Compound; Symmetry; Theory; Absorptive part ε2 of the interband dielectric function averaged from 800 to 2500 nm
ordered Hf0.5Ti0.5Si2; Amm2; r2SCAN; 33